1. HfBr4 adsorbed on bare Ru(0001), coverage 0.99 per nm², intact: rev-vdW-DF2 min. d(Hf–Ru), adsorbate Hf to surface Ru 2.55 Å